First-principles data

compound & case & method & remark & C 1s core ionization energy (relative to the vacuum level of the surface with no adsorbate, calibrated using one experimental peak) [eV] \\
\hline
amorphous Al$_2$O$_3$ with 7.2 OH groups/nm² & C atom (in a molecule with no bond to the surface; bonded to 3 H and C) of intact adsorbed Pt(MeCp)Me3, adsorbed at a surface density of 0.90 × 10¹⁴ per cm² & PBEsol ΔSCF on r2SCAN+rVV10 geometries & its lab check passed, but had no case like this; one small patch, and a learned potential made the glass; the surface is metastable, as it has a lower form & 289.57 \\
monoclinic HfO$_2$(-111) hydroxylated to 2.3 bridged and 2.3 terminal OH groups/nm² & C atom (in C16H41HfN4; bonded to 3 H and C; one of 8 alike) of reacted Hf(NEt2)4 (turned into C16H41HfN4 (with H from the slab, on O)), adsorbed at a surface density of 0.57 × 10¹⁴ per cm² & HSE06 ΔSCF on r2SCAN+rVV10 geometries & its lab check passed, but had no case like this; other products may be lower & 289.37 \\